Simulation summary

sigma-9 (114)[1-10] symmetric tilt grain boundary in bcc Mo containing Br, solute on the Mo site 1.3 Å away from the interface plane, boundary area of 0.84 nm² per solute atom | r2SCAN (remark: this method missed its lab check) | impurity segregation energy with respect to the substitutional position in bulk Mo (negative = attractive): -1.49 eV